DFT results

HISS predicts that the H-decorated V_Si near the SiO2/polar-face 4H-SiC interface (0.7 Å deep in 4H-SiC, interface 1, Si-face (0001) 4H-SiC/SiO2) (remark: one site in one model; the defect moves or rebonds away from this site; includes a wider rearrangement of the stack; the passivant doesn't stay bonded at the defect; its depth differs with its charge; not checked against measurements) has a binding energy of H relative to a free H atom (positive if bound), charge state +2 before and after binding of 1.91 eV and an E_bind relative to an isolated H atom (Fermi energy at the 4H-SiC VBM, positive for exothermic binding) of 3.21 eV.
HISS gives a near-interface V_O–H defect in the m-HfO2(001)/a-SiO2 stack (2.0 Å into the a-SiO2 from interface 1) (remark: one site in one model; includes a wider rearrangement of the stack; not checked against measurements) a binding energy of H relative to a free H atom (positive if bound), charge state +1 before and after binding of 4.26 eV.